Zr2U2C3N (space group R-3m, no. 166)
functional: r2SCAN
cell volume per atom: 14.0 Å^3/atom